Calculated properties

compound & symmetry & system & method & remark & result \\
\hline
trigonal Cl3 Li6 N1(11-20) & P-3m1 & film 5.4 angstroms in thickness & LDA & doubtful: it includes the strain energy of another functional's geometry & γ_surf 0.55 J m-2 \\
Mg5Zn3O8 & R-3m & - & HSE06 & - & calculated width of the largest electronic gap close to E_F 3.828 eV; calculated energy separation between the highest filled and lowest empty states 3.828 eV \\
cubic intermetallic TiRhCoSn(110) & F-43m & film 6.5 angstroms in thickness & PBEsol & not the ground state & γ_surf 1.57 J m-2 \\
triclinic intermetallic Ca6Ag5PdAl9 & P1 & long dopant–dopant distance & HSE06 & doubtful: it includes the strain energy of another functional's geometry & pair interaction energy (negative = attractive) -0.074 eV \\
orthorhombic lanthanum scandium oxide La3ScO6 & Amm2 & substitutional F impurity at the O site (FO) (next to 2 Sc), 1 of 18 replaced & DSH & doubtful: the k-mesh, or the interpolation on it, may be too coarse & calculated width of the largest electronic gap close to E_F 5.026 eV; calculated energy separation between the highest filled and lowest empty states 0.888 eV \\
cubic intermetallic NbAg & Pm-3m & - & M06-SX & - & calculated energy gap 0.00 eV \\
cubic intermetallic Mn2CoAl & F-43m & substitutional Pb impurity at the Al site (PbAl), 1 of 8 replaced & r2SCAN & doubtful: the run may have ended in a false, metastable or unconverged electronic or spin state & cell length a 5.958 Å; avg. dopant–NN distance (8 neighbors) 2.680 Å; relative change in volume per atom 2.629 % \\
tetragonal intermetallic TiV5W2 & I4/mmm & - & HSE06 & - & electronic DOS in a window of about ±0.4 eV centered on the Fermi energy 1.064 states/eV per atom \\